- Rb$_4$CuSi$_2$O$_7$ (space group P$\bar{1}$), neutral missing O atom (site 4 of 4), 28-atom supercell: DSH computed widest band gap in the vicinity of the Fermi level 4.299 eV, computed HOMO-LUMO gap 4.299 eV, cell spin magnetic moment 2 μB, maximum atom-resolved spin moment 0.866 μB
- Ca10LiIn (space group P-1): DFT-r2SCAN density 1.865 g/cm³, avg. NN distance r$_{NN}$ 3.423 Å, lattice parameter a 7.017 Å, unit-cell edge length b 8.069 Å, lattice constant c 9.464 Å, average distance from In to its 8 nearest neighbors 3.377 Å
- Rb2CaBr4 (space group C2/m), (001) surface, 8.1 Å film: HISS computed minimum direct energy gap 5.534 eV
- Cu$_2$CdIn$_2$Se$_5$ (010) surface (space group Cm), 6.2-Å-thick slab: N12 (remark: doubtful: it includes the strain energy of another functional's geometry) γ$_{surf}$ 0.36 J/m^2